DFT results

crystal & space group & method & result \\
\hline
K₂NbI₂Br₄ & C2/m, monoclinic & r2SCAN+rVV10 & modulus of the Nb atomic spin moment with SO coupling 0.68 μB \\
Ti₂Co₂IrPtAl₂ & P4̄m2, tetragonal & r²SCAN & modulus of the Co atomic spin moment with SO coupling 1.60 μB; total ms (with SOC) 0.07 μB per formula unit \\
Pa₂NpO₇ (protactinium neptunium oxide) & R3̄m, rhombohedral & r²SCAN & modulus of the Np atomic spin moment with SO coupling 2.52 μB; total ms (with SOC) 2.87 μB per formula unit \\
Tl2CdRuO6 & R3 & r²SCAN & modulus of the Ru atomic spin moment with SO coupling 1.23 μB; total ms (with SOC) 2.08 μB per formula unit \\
Li₃NpS₄ (lithium neptunium sulfide) & P2/c, monoclinic & r²SCAN & modulus of the Np atomic spin moment with SO coupling 2.15 μB \\
PuRuAsH₂ & Cmcm, orthorhombic & r²SCAN & modulus of the Pu atomic spin moment with SO coupling 4.19 μB; total ms (with SOC) 5.11 μB per formula unit \\
Na₄AuPu₃S₈ (sodium gold plutonium sulfide) & C2/m, monoclinic & r²SCAN & modulus of the Au atomic spin moment with SO coupling 0.19 μB; total ms (with SOC) 13.02 μB per formula unit \\
Y₄CoAu₃ intermetallic & P4/mmm, tetragonal & r²SCAN & modulus of the Co atomic spin moment with SO coupling 1.62 μB; total ms (with SOC) 0.91 μB per formula unit \\
Pd5PtAg4 & P4/mmm & r²SCAN & modulus of the Pt atomic spin moment with SO coupling 0.21 μB; total ms (with SOC) 0.59 μB per formula unit \\
EuIn₂Pb intermetallic & P4/mmm, tetragonal & r²SCAN & modulus of the Eu atomic spin moment with SO coupling 6.81 μB \\
CuHgF₄ (copper mercury fluoride) & I4/mcm, tetragonal & r2SCAN+U & modulus of the Cu atomic spin moment with SO coupling 0.78 μB \\
TlS₂O₆F₂ & P3̄, trigonal & r2SCAN+rVV10 & modulus of the Tl atomic spin moment with SO coupling 0.27 μB \\